Simulation summary

* hydroxylated (101) face of α-cristobalite SiO₂ with 4.9 OH nm⁻² present as single silanols, band of the Si-O stretch of OH bonded to Si (mixed with the bend of OH bonded to Si; motion of the slab's own bonds; the lower in wavenumber of 2 such; one mode per cell) at the reacting site after the step O-MoCl4* + N2H4 → O-MoCl3(NHNH2)* + HCl (earlier: MoCl5 binds at O-H and loses Cl as HCl), 1.6 nm² supercell: rev-vdW-DF2 (remark: not checked against measurements; the product may have lower forms) infrared intensity (per cell, field normal to the surface) 34 km/mol